| crystal | space group | method | remark | result |
|---|---|---|---|---|
| BaSn₂O₃ | Imma, No. 74 | MS-B86bl | - | hole effective mass (harmonic mean over directions) 0.368 m_0 |
| Mg₂Pb₃S₄Se | R3̄m, No. 166 | r²SCAN | - | hole effective mass (harmonic mean over directions) 0.295 m_0 |
| Ba₂SrAl₂As₄ | C2/m, No. 12 | GAM | doubtful | hole effective mass (harmonic mean over directions) 0.590 m_0 |
| Pb₈Se₃Te₅ | P2/m, No. 10 | PBEsol | doubtful: the gap is so narrow that the bands may be inverted | hole effective mass (harmonic mean over directions) 0.100 m_0 |
| CdSnO₃ | R3c, No. 161 | PBEsol | - | hole effective mass (harmonic mean over directions) 2.089 m_0; G_Hill 71.72 GPa; E_VRH 187.6 GPa; stiffness matrix element C11 296.5 GPa; stiffness matrix element C12 144.0 GPa; stiffness matrix element C13 109.4 GPa |
| Ag₃AuAl₄S₂Te₆ | P1, No. 1 | EV93 | - | hole effective mass (harmonic mean over directions) 0.328 m_0 |
| GaBSi₄P₂ | I4̄, No. 82 | M06-SX | - | hole effective mass (harmonic mean over directions) 0.225 m_0 |
| Cd₂Si₂PAs₃ | C2, No. 5 | r²SCAN | - | hole effective mass (harmonic mean over directions) 0.195 m_0; G_Hill 36.66 GPa; E_VRH 94.02 GPa; Hill-averaged Poisson ratio 0.282; longitudinal sound velocity vl (polycrystalline) 5.025 km/s; aggregate shear-wave velocity VS 2.766 km/s |
| Zn3Cd2HgTe6 | Cm | PBEsol | - | hole effective mass (harmonic mean over directions) 0.151 m_0 |
| Cs₂KMoBr₃Cl₃ | Fmm2, No. 42 | optPBE-vdW | doubtful | hole effective mass (harmonic mean over directions) 3.262 m_0 |
| Ga₅N₂P₂As | Imm2, No. 44 | r²SCAN | doubtful | hole effective mass (harmonic mean over directions) 0.235 m_0 |
| Na₂CdSiSe₄ | I4̄, No. 82 | rev-vdW-DF2 | - | hole effective mass (harmonic mean over directions) 1.058 m_0 |